DFT results

crystal & space group & system & theory & remark & result \\
\hline
FeRh2Pt9 & P4/mmm & Zn substituting for Fe, 1 in 4 & r2SCAN & - & lattice constant a 3.901 Å; lattice constant c 11.71 Å; mean distance from the doped site to its 12 nearest neighbours 2.750 Å; change in volume per atom 0.022 % \\
cubic Fr2PdBr6 (francium palladium bromide) & Fm-3m & - & DD-r2SCANH & - & theoretical widest gap near the Fermi level 2.621 eV; theoretical gap between filled and empty levels 2.621 eV \\
rhombohedral VSe2H & R3m & ultrathin sheet, 2-layer-thick film & rVV10 & - & electron affinity 4.57 eV \\
orthorhombic Ge8SiC & Imm2 & Al on the Si site (AlSi), 1/5 substitution & r2SCAN & - & lattice constant a 3.841 Å; lattice constant b 3.840 Å; lattice constant c 27.41 Å; mean distance from the doped site to its 4 nearest neighbours 2.424 Å; change in volume per atom 0.412 % \\
orthorhombic BaCaCdPAs(1 0 0) surface & Cmc21 & 6.5-Å-thick slab & HSE06 & - & theoretical smallest direct gap 1.002 eV \\
tetragonal Ru2AlSi (ruthenium aluminum silicide) & P4/mmm & (1 1 0) facet, 4.1-Å-thick slab & rVV10 & - & work function 4.92 eV \\
ZrTiZn4 & F-43m & - & AM05 & - & density of states within about 0.4 eV of the Fermi level 0.814 states/eV per atom; spin polarisation near the Fermi level -14.64 %; largest spin moment on one atom 1.051 μB \\
monoclinic Cu2NiSnO4 (copper nickel tin oxide) & P2/m & Mg on the Cu site (MgCu) (site 1 of 2), 1/8 substitution & PBEsol & doubtful: the moment doesn't fit the electron count, so bands are partly filled on this k-mesh & net spin moment of the cell 7.722 μB; largest spin moment on one atom 1.504 μB \\
Cu3N & Pm-3m & Ti substituting for Cu, 1 in 24 & SOGGA & doubtful & net spin moment of the cell 1.054 μB \\
monoclinic intermetallic BaSrPt2Al3 & Cm & - & r2SCAN & - & mean distance from Ba to its 15 nearest neighbours 3.576 Å \\
orthorhombic intermetallic Zn2CuAg & Imma & - & LDA & doubtful: the cell and its end members may not have kept one structure & energy of mixing from ZnAg and ZnCu in the Fd-3m structure 29.69 meV/atom \\
trigonal SrBi2S6 (strontium bismuth sulfide) & P-31m & - & r2SCAN & - & volume 28.2 Å³/atom \\
Zr2Ti6Si7Ge & Cm & neutral Zr-on-Ti antisite (site 3 of 5), 32-atom cell & HSE06 & - & density of states within about 0.4 eV of the Fermi level 0.259 states/eV per atom \\
Rh8Cu & I4/mmm & (100) surface, 8.0 Å film & PET-OMat-S (machine-learned potential) & - & surface energy 2.28 J/m2 \\
cubic ordered Ba0.5Sr0.25Ca0.25 & F-43m & - & PBEsol & without LO-TO splitting & highest zone-center phonon 113 cm-1 \\
monoclinic AuAsO3 & C2/m & neutral Au-on-As antisite defect (AuAs), 30-atom supercell & r2SCAN & - & mean outward shift of the defect site's first shell of neighbours 0.164 Å; largest shift of a host atom 0.195 Å \\
rhombohedral Hf2Ti5N7 (hafnium titanium nitride) & R-3m & O on the N site (ON) (site 1 of 4), dopant: O, 14.3% & rev-vdW-DF2 & - & density of states within about 0.4 eV of the Fermi level 0.405 states/eV per atom \\
MgY2In9 & P4/mmm & neutral Y-on-In antisite (site 1 of 4), 24-atom cell, from the pure elements & r2SCAN & - & formation energy -0.88 eV \\
Sc4AsSbBi2 & P2/m & S substituting for Sb, 1 in 4 & PBEsol & - & substitution energy -1.90 eV \\
tetragonal ordered Ta0.5Nb0.5Sn2 & I4/mcm & - & SCAN & - & density of states within about 0.4 eV of the Fermi level 0.532 states/eV per atom \\
triclinic Zr3Pd4Sb4 (zirconium palladium antimonide) & P1 & neutral Zr-site vacancy (VZr) (8-fold site), 33-atom supercell & r2SCAN+SOC & - & density of states within about 0.4 eV of the Fermi level 0.438 states/eV per atom \\
AgP3O8 & C2/m & - & r2SCAN & - & formation energy -1.91 eV/atom \\
Hf8C3N3S2 & P-3m1 & neutral C vacancy (site 2 of 2), 48-atom cell, from the pure elements & PBEsol & - & formation energy 1.99 eV \\
tetragonal intermetallic Ta2VMo3(1 0 1) surface & P4/mmm & 9.0-Å-thick slab & HSE06 & - & work function 3.72 eV \\